MS2 predicts that AgCd2AlSe4 [I-42m, tetragonal] has a mean electron mass of 0.13 m_e. r2SCAN+D3(BJ) predicts that AlPS2Se2 [P1, triclinic] has a mean electron mass of 0.69 m_e.